Calculated properties

compound	symmetry	system	theory	remark	result	experiment
interfacial diffusion of Cl at the Rh(111)/TaN(0001) coincidence interface with N-terminated WC-type TaN	-	matched at 16:13 surface cells, rotated by 13.9°, TaN strained by 1.5% and 1.5%	RPBE	the same calculation in r2SCAN missed its lab check; an idealized interface	migration barrier of the pair of substitutional Cl and a vacancy on Rh sites (along [-101]) 1.70 eV; migration barrier of the pair of substitutional Cl and a vacancy on Rh sites (along [1-21]) 1.70 eV	-
gas-phase addition pathway from WO$_{2}$Cl$_{2}$ + HF to WO(OH)Cl$_{2}$F	-	-	transition-state theory with Eckart tunneling on ωB97M-V//ωB97X-D3(BJ)	not checked against measurements; part of the path wasn't followed, so the barrier may be higher; may be far slower at low pressure	log10 of the reaction probability per collision (100 °C, high-pressure limit) -7.8; log10 of the reaction probability per collision (200 °C, high-pressure limit) -7.1; log10 of the reaction probability per collision (300 °C, high-pressure limit) -6.6; log10 of the reaction probability per collision (400 °C, high-pressure limit) -6.2	-
gaseous CrH2	-	name: chromium dihydride	binary-encounter-Bethe (BEB) theory on Hartree-Fock orbitals with an ωB97M-V threshold	not checked against measurements; its ionization threshold is unsure	total electron-impact ionization cross section at 10 eV 0.124 Å²; total electron-impact ionization cross section at 12 eV 0.678 Å²; total electron-impact ionization cross section at 15 eV 1.61 Å²	-
adsorbed CH$_{2}$NH on Al/Ru-terminated RuAl(110)	-	-	optB88-vdW//rev-vdW-DF2	the same calculation in rev-vdW-DF2 missed its lab check on binding energies	harmonic free energy of adsorption at 10 Pa (200 °C) -0.50 eV; harmonic free energy of adsorption at 10 Pa (300 °C) -0.23 eV; harmonic free energy of adsorption at 10 Pa (400 °C) 0.04 eV	-
Si$_{3}$N$_{4}$/Al$_{0.25}$Ga$_{0.75}$N structure with polar interfaces	-	N vacancy (charge +1; 2.3 Å into the amorphous Si3N4 from the interface at the N face (000-1) of Al0.25Ga0.75N; nearest its centre are H at 1.3 Å, N at 1.6 Å and Si at 1.8 Å) in a stack	PBEsol on HSE06 geometries	atoms' shifts narrowly missed their lab check; one small model of the interface; includes a wider rearrangement of the stack; a bond of the stack has broken; a lower structure may be missing	initial-state N 1s binding-energy shift caused by the defect (one atom 1.6 Å from the defect's centre) 0.10 eV; initial-state Si 2p binding-energy shift caused by the defect (one atom 1.8 Å from the defect's centre) -0.27 eV; initial-state Si 2p binding-energy shift caused by the defect (one atom 1.9 Å from the defect's centre) -0.36 eV; initial-state N 1s binding-energy shift caused by the defect (one atom 1.9 Å from the defect's centre) 0.03 eV; initial-state Si 2p binding-energy shift caused by the defect (one atom 2.1 Å from the defect's centre) 0.26 eV; initial-state Si 2p binding-energy shift caused by the defect (one atom 2.3 Å from the defect's centre) 1.07 eV	-
SiO$_{2}$(101) (α-cristobalite) with a trimethylsilyl (TMS) coverage of 2.4 nm⁻², bound through O, and an OH coverage of 2.4 nm⁻²	-	etch step (*O)Si(CH3)3 + HF(g) + HF(g) → (*O)SiF(CH3)2 + CH4(g) + HF(g) (HF replacing CH3, with a second HF as the proton's relay), 1.63 nm² cell	r2SCAN+rVV10	not checked against measurements	co-adsorption energy of both molecules before reaction (negative if bound) -1.47 eV; reaction energy (from the separated reactants to the separated products) -1.79 eV; reaction energy (from the separated reactants to the separated products, at the best site found) -2.02 eV; reaction energy (from the separated reactants to the adsorbed products, before desorption) -2.29 eV	-
Ti-O bond breaking by HF$_{2}$⁻(aq) in TiO$_{2}$ modeled as a Ti(OH)$_{3}$-OTi(OH)$_{3}$ cluster	-	6 further explicit waters, etchant at 1 mol/L, a path on which the metal first binds the new group	ωB97M-V/SMD//B3LYP-D4	this method missed its lab check; includes the metal's uptake of water; the metal may hold too few waters; forms with a further bridge, which can be much lower, were left out	electronic energy of the reactant complex relative to the separated reactants -95.1 kJ/mol; electronic energy of the first transition state relative to the separated reactants (Ti-F forms) -89.9 kJ/mol; electronic energy of the first intermediate relative to the separated reactants (with the bond whole and a new group other than water on the metal) -132.0 kJ/mol; electronic energy of the second transition state relative to the separated reactants (Ti-F forms) -108.9 kJ/mol; electronic energy of the second intermediate relative to the separated reactants (with the bond whole and a new group other than water on the metal) -146.8 kJ/mol; electronic energy of the third transition state relative to the separated reactants (Ti-O breaks) -116.6 kJ/mol	-
gaseous chlorine trifluoride (ClF3)	-	F atom (bonded to Cl; F-Cl 1.71 Å; one of 2 alike), isolated molecule	all-electron r2SCAN ΔSCF on r2SCAN+rVV10 geometries	-	core-level F 1s binding-energy shift (relative to F bonded to H in gaseous HF) -2.00 eV	-
m-WO$_{3}$(001) (clean)	-	reaction H2O → OH* + H* (dissociative adsorption), 1.08 nm² cell	transition-state theory on HSE06-D3(BJ)//r2SCAN+rVV10	r2SCAN+rVV10 missed its lab check on barriers	log10 of the rate constant of crossing the barrier in s⁻¹ (from the adsorbed state, 400 °C) 3.9	-
corundum (Al$_{2}$O$_{3}$)	-	carbon on the aluminum site next to zirconium on the aluminum site (C$_{\mathrm{Al}}$–Zr$_{\mathrm{Al}}$), charge +1, spin 1/2, about C3 symmetry, nucleus: O with 1 C at 1.39 Å and 3 Al at 1.96 to 2.21 Å, 1.39 Å from the atom with the most spin, mean of 3 alike	HSE06	this charge is never the stable one	net p spin on the atom (in its PAW sphere) 0.039 electrons	-
V diffusion in bulk hcp Ru	-	-	r2SCAN	this method missed its lab check	activation energy including any defect formation 4.96 eV	-
germanium (100) surface in the 2×1 reconstruction with one hydrogen atom bonded to each dimer atom	-	Zn atom (in C2H5Zn; bonded to C, and to Ge of the surface) of the adsorbed product of the step Ge-H* + ZnEt2 → Ge-ZnEt* + C2H6, coverage 0.78 per nm²	r2SCAN ΔSCF on r2SCAN+rVV10 geometries	not checked against measurements; the product may have lower forms	core-level Zn 2p3/2 binding-energy shift (relative to Zn bonded to 2 C in gaseous ZnEt2) -1.36 eV; initial-state part of the Zn 2p3/2 shift (relative to Zn bonded to 2 C in gaseous ZnEt2) 0.74 eV; final-state (screening) part of the Zn 2p3/2 shift (relative to Zn bonded to 2 C in gaseous ZnEt2) -2.10 eV	-
monoclinic HfO$_{2}$(001) hydroxylated to 7.6 bridged OH groups/nm²	-	C atom (in C9H21O3Ti; bonded to 3 H and C; one of 6 alike) of the adsorbed product of the step O-H* + Ti(OiPr)4 → O-Ti(OiPr)3* + iPrOH, coverage 0.95 per nm²	r2SCAN ΔSCF on r2SCAN+rVV10 geometries	its lab check passed, but had no case like this; the product may have lower forms	core-level C 1s binding energy (from the vacuum level of the adsorbate-free surface, calibrated to one measured line) 289.80 eV	-
H-terminated Si(001)-(2×1)	-	band of the bend of SiH bonded to two Si and Sn (mixed with the bend of SiH bonded to three Si; the higher in wavenumber of 2 such; one mode per cell) at the reacting site before the step H* + H* → H2(g) (at neighbouring atoms of two dimers in one row (Si-H and Sn-H)), 2.4 nm² cell	PBEsol	not checked against measurements; rough, from few k-points	infrared intensity (per cell, summed over both in-plane directions) 220 km/mol	-
zinc-blende ZnSe	F-43m	P on Se's site, net spin 1 μB at charge 0 and 0 μB at charge -1	HISS	this method missed its lab check	transition level above valence band (0/-1) 0.53 eV; transition level below conduction band (0/-1) 2.33 eV	ZnSe (F-43m): defect level above the valence band = 85 meV (for P, acceptor, shallower of two listed levels), defect level above the valence band = 85 meV (for P, acceptor)
SiH$_{3}$SiH$_{2}$* + SiH$_{2}$* formation from SiH$_{3}$SiH$_{2}$SiH$_{2}$* on the (210) plane of HfSi with a terminating Si layer (unit cell edges b < c < a)	-	-	r2SCAN+rVV10//rev-vdW-DF2	not checked against measurements; an adsorbate has partly split	reaction energy (each species adsorbed separately) -0.34 eV	-
AlN(10-10) (clean surface)	-	etch step *AlCl + Cl2(g) → *AlCl-Cl + Cl (on 1 Al), where Cl is shared with Al (Cl2 splitting its Cl-Cl bond; once the site has reacted with 1 Cl2), 0.93 nm² cell	HSE06-D3(BJ)//r2SCAN+rVV10	not checked against measurements; its electronic state is in doubt; the product is barely a minimum	reaction energy (from the separated reactants to the product) -2.92 eV	-
amorphous multicomponent oxide with In, Ga and Zn cations in a mole ratio of 1:2:1	-	O atom (bonded to 1 Ga and 3 Zn; 3.23 Å from the defect) at interstitial H (charge +1; as a hydroxyl; nearest metals Zn at 2.2 Å, Zn at 2.6 Å, Ga at 2.7 Å, Ga at 2.8 Å and In at 2.9 Å)	HSE06 on r2SCAN geometries	such values missed their lab check; a learned potential made the glass; the sign means little, as η is near 1	quadrupole coupling C_Q of ¹⁷O 1.83 MHz	-
GeSi3	P-4m2	Y on Si's site, an ordered alloy, on the 2g site with 2 Si + 2 Ge neighbours at a mean 2.38 Å	DD-RSH-CAM	a charge may not be stable; unreliable, as a larger cell changes the relaxation energy greatly; this method missed its lab check on levels	relaxation energy (electron capture at charge 0) 0.60 eV	-
HCl-dosed β-Si$_{3}$N$_{4}$(0001) (2.7 nm⁻² HCl on 6.0 nm⁻² NH$_{2}$ and 6.0 nm⁻² NH)	-	one impact of a neutral 50 eV Ar atom, incident along the normal, on a line that passes 1.67 Å from Cl 1.9 Å above the top and 1.51 Å from H 0.5 Å above the top, slab at 0 K, depths below the host's highest atom, negative above it	r2SCAN molecular dynamics	one trajectory, not a mean	kinetic energy of the slab (at 0.8 fs) 0.00 eV; kinetic energy of the slab (at 5 fs) 0.00 eV; kinetic energy of the slab (at 9.2 fs) 0.00 eV; kinetic energy of the slab (at 13.4 fs) 0.10 eV; kinetic energy of the slab (at 17.7 fs) 0.93 eV; kinetic energy of the slab (at 22.2 fs) 3.13 eV	-
adsorbate-free wurtzite-type ZnO(10-10)	-	surface O atom (bonded to 3 Zn, and to Zr of the adsorbate; 0.1 Å above the adsorbate-free surface's top heavy atom; one of 2 alike) beside the adsorbed product of the step ZrCp(NMe2)3 → Zr(C5H5)(NMe2)2* + NMe2*, coverage 0.75 per nm²	r2SCAN+rVV10	the product may have lower forms	shortest bond length O-Zn 1.99 Å; longest bond length O-Zn 2.15 Å; bond length O-Zr (to the adsorbate) 2.09 Å	-
amorphous multicomponent oxide with In, Ga and Zn cations in a mole ratio of 1:3:6	-	O atom (neighbours Ga at 1.84 Å (which has 4 O), Zn at 1.93 Å (4 O), In at 2.21 Å (6 O); 3.0 Å from the defect) at an O vacancy (charge +2; the missing O was bonded to 1 Ga and 3 Zn; nearest metals Zn at 2.0 Å, Zn at 2.0 Å, Ga at 2.2 Å, Zn at 2.8 Å and Ga at 3.0 Å), 1 eV broadening, energy scale calibrated to ZnO's measured peak	r2SCAN with half a core hole	not checked against measurements; a learned potential made the glass; includes a lasting rearrangement of the glass	peak cross-section of the O K-edge absorption (1st of 3 peaks) 0.94 Mb; peak cross-section of the O K-edge absorption (2nd of 3 peaks) 1.02 Mb; peak cross-section of the O K-edge absorption (3rd of 3 peaks) 0.54 Mb	-
amorphous Ga-Zn-O with Ga:Zn = 1:2	-	Zn atom (bonded to 4 O; to 5 O without the defect; 2.22 Å from the defect) at an O vacancy holding one H (charge +1; as H on metal; the missing O was bonded to 4 Zn; nearest metals Zn at 1.7 Å, Zn at 2.0 Å, Zn at 2.2 Å, Zn at 2.7 Å and Zn at 3.2 Å)	r2SCAN	not checked against measurements; a learned potential made the glass; without the cell's charged background, about 0.2 eV higher per unit of positive charge; with the core hole its sign may differ	initial-state Zn 1s binding-energy shift (relative to its element's mean in the defect-free film) 0.36 eV; initial-state Zn 1s binding-energy shift (relative to the same atom without the defect) 0.60 eV	-
ZrHfO$_{4}$	Pc, No. 7	germanium on the hafnium site (Ge$_{\mathrm{Hf}}$), net spin 1 μB at charge -1 and 0 μB at charge -2	r2SCAN	one charge is never the lowest (negative U); such barriers missed their lab check, and real ones can be far lower	classical capture barrier from the configuration-coordinate curves (electron capture at charge -1) 0.05 eV; Marcus capture barrier (electron capture at charge -1) 0.04 eV	-